Computed values

r2SCAN predicts that Zn and Zr co-doped wurtzite AlN (16.7% and 16.7% of cation sites, respectively) ((0001) film at -2% biaxial strain, one quasi-random Al32Zn8Zr8N48 cell) (remark: the same calculation in r2SCAN+rVV10 missed its lab check) has a kt^2 of 6.1 %.
HSE06 predicts that lanthanum-doped wurtzite Al₀.₆₇Sc₀.₃₃N (12.5% of cation sites) (stress-free, one quasi-random Al26Sc16La6N48 cell) (remark: the same calculation in r2SCAN+rVV10 missed its lab check) has a kt^2 of 14.6 %.